We ran HSE06 on Ge_Si in AlCaSi (space group I4₁md, #109) (1 in every 10 substituted) and found that its DOS within ~0.4 eV of EF is 0.284 states/eV per atom.